Computed values

Within PET-MAD-S 1.6+D3(BJ) (machine-learned potential), a Pb-on-Sb substitution (Pb$_{\mathrm{Sb}}$) (site 3 of 3) in trigonal Sb$_{2}$Se (P-3m1, trigonal) (1 in every 24 substituted) is found to have a substitution energy of 0.23 eV.

Within OFR2, an Au-on-Ir substitution (Au$_{\mathrm{Ir}}$) (site 3 of 3) in monoclinic Ir$_{3}$Ru (C2/m, monoclinic) (1 in every 24 substituted) (remark: doubtful: it includes the strain energy of another functional's geometry) is found to have a substitution energy of 1.28 eV.

Within r2SCAN+rVV10, a P-on-S substitution (P$_{\mathrm{S}}$) (site 1 of 5) in monoclinic ordered Pb$_{2}$SnS$_{2.5}$Se$_{0.5}$ (Pm, monoclinic) (1 in every 20 substituted) (remark: doubtful: it includes the strain energy of another functional's geometry) is found to have a substitution energy of 1.57 eV.

An Al-on-Si substitution (Al$_{\mathrm{Si}}$) (site 5 of 8) in monoclinic GeSi$_{4}$C$_{2}$ (Cm, monoclinic) (1 in every 24 substituted) was studied in r²SCAN, where its substitution energy equals 0.78 eV.